Calculated properties

According to r2SCAN+SOC, an Al-for-Ga substitution (AlGa) in La-Ga-Sn compound La2Ga2Sn (P4/mbm, #127) (1 out of 12) has a density of electronic states g(E) within roughly 0.4 eV on either side of the Fermi level of 0.529 states/eV per atom. At the DFT-PBEsol level, neutral Kr at an interstitial site (Kr(i)) in barium silver bismuth arsenide Ba2Ag4BiAs3 (P-4m2, #115) (30-atom simulation cell) shows a density of electronic states g(E) within roughly 0.4 eV on either side of the Fermi level of 0.268 states/eV per atom.